Computed values

At the HSE06 + spin-orbit coupling level, Cu3AsO4 (space group I-42m) shows a conduction-band effective mass of 0.31 mₑ.

At the r²SCAN+rVV10 level, Y2ZrSe5 (space group Cmcm) shows a main component V_zz of the EFG tensor at Y of 1.58 ×10²¹ V/m², a η_Q(Y) of 0.58, a main component V_zz of the EFG tensor at Zr of 7.38 ×10²¹ V/m², a η_Q(Zr) of 0.23, a magnitude of C_Q(Zr) of 31.4 MHz and a highest Zr NQR frequency of 9.33 MHz.

At the r²SCAN+rVV10 level, BaCaLa2Se4 (space group P2/m) shows a position of the reflectivity dip of 500 nm and a reflectivity at the dip of 9 %.

According to DFT-r2SCAN, Mg5Ag (space group Cm) has an electronic density of states at the Fermi level N(E_F) of 0.30 per eV per atom.

According to DFT-HSE06, NaTlFeBr5 (space group C2/c) has a largest unsigned sphere-projected magnetic moment among iron sites of 3.93 Bohr magnetons and a largest unsigned sphere-projected magnetic moment among bromine sites of 0.14 Bohr magnetons.

According to r²SCAN+U, RbSrTiF6 (space group Imma) has a hull distance of 47 meV atom⁻¹ and a ρ of 3.62 g/cm³.

At the DFT-r2SCAN level, Ce5Y2O13 (space group R3m) shows a volume of 13.9 Å^3/atom.

At the DFT-r2SCAN level, Sr3Au4Ga2 (space group C2/m) shows a perceptual lightness L* of 78, an a* value of 2, a b* (CIELAB color) of 4 and a C*_ab of 4.